At the r2SCAN level, SrAgO2 (space group P4/mmm) shows a wavelength of the dip in reflectivity of 500 nm and a reflectivity at the dip wavelength of 12 %.
According to r2SCAN+rVV10, CaScBi2 (space group R-3m) has a wavelength of the dip in reflectivity of 490 nm and a reflectivity at the dip wavelength of 30 %.
According to r2SCAN, SrAgAl (space group Pnma) has a wavelength of the dip in reflectivity of 620 nm and a reflectivity at the dip wavelength of 58 %.
According to r2SCAN+rVV10, La4SbS3 (space group Pmmm) has a wavelength of the dip in reflectivity of 620 nm and a reflectivity at the dip wavelength of 17 %.
According to r2SCAN, La2Au4Zn3Ga (space group P-4m2) has a wavelength of the dip in reflectivity of 550 nm and a reflectivity at the dip wavelength of 60 %.
According to r2SCAN+rVV10, Y5BiTe4 (space group Immm) has a wavelength of the dip in reflectivity of 640 nm and a reflectivity at the dip wavelength of 17 %.
At the r2SCAN level, Ir2AuSi4 (space group R-3m) shows a wavelength of the dip in reflectivity of 540 nm and a reflectivity at the dip wavelength of 43 %.
At the r2SCAN level, EuRuOsP2 (space group I-4m2) shows a wavelength of the dip in reflectivity of 460 nm and a reflectivity at the dip wavelength of 40 %.
At the r2SCAN level, Tm5Ir3 (space group P6_3/mcm) shows a wavelength of the dip in reflectivity of 520 nm and a reflectivity at the dip wavelength of 49 %.
At the r2SCAN+rVV10 level, BaMgAs2 (space group I4/mmm) shows a wavelength of the dip in reflectivity of 570 nm and a reflectivity at the dip wavelength of 13 %.
According to r2SCAN, Ca2AgAu3 (space group Cm) has a wavelength of the dip in reflectivity of 720 nm and a reflectivity at the dip wavelength of 45 %.
According to r2SCAN, MgPt6Zn (space group P4/mmm) has a wavelength of the dip in reflectivity of 610 nm and a reflectivity at the dip wavelength of 62 %.
According to r2SCAN, CaIr3B2 (space group P6/mmm) has a wavelength of the dip in reflectivity of 700 nm and a reflectivity at the dip wavelength of 37 %.
According to r2SCAN+rVV10, In2TaNb2S6 (space group R32) has a wavelength of the dip in reflectivity of 600 nm and a reflectivity at the dip wavelength of 31 %.
According to r2SCAN, Fe2GaSi (space group P4/mmm) has a wavelength of the dip in reflectivity of 460 nm and a reflectivity at the dip wavelength of 41 %.
At the r2SCAN+rVV10 level, TbPo (space group Fm-3m) shows a wavelength of the dip in reflectivity of 510 nm and a reflectivity at the dip wavelength of 13 %.
At the r2SCAN level, SrMgAgGe2 (space group I-4m2) shows a wavelength of the dip in reflectivity of 410 nm and a reflectivity at the dip wavelength of 39 %.
According to r2SCAN, LaPt2SnSb (space group P4/nmm) has a wavelength of the dip in reflectivity of 600 nm and a reflectivity at the dip wavelength of 46 %.
According to r2SCAN, AuZr2S4 (space group Fd-3m) has a wavelength of the dip in reflectivity of 500 nm and a reflectivity at the dip wavelength of 32 %.
According to r2SCAN, LaScPt2Ga2 (space group P-3m1) has a wavelength of the dip in reflectivity of 530 nm and a reflectivity at the dip wavelength of 38 %.
At the r2SCAN level, Ti2RuCu (space group P4/mmm) shows a wavelength of the dip in reflectivity of 450 nm and a reflectivity at the dip wavelength of 49 %.
At the r2SCAN level, SrPdZnSb2 (space group P4/nmm) shows a wavelength of the dip in reflectivity of 570 nm and a reflectivity at the dip wavelength of 38 %.
According to r2SCAN, CaMgGa2 (space group Pnma) has a wavelength of the dip in reflectivity of 520 nm and a reflectivity at the dip wavelength of 49 %.
At the r2SCAN level, Y2MgSn2 (space group P4/mbm) shows a wavelength of the dip in reflectivity of 440 nm and a reflectivity at the dip wavelength of 47 %.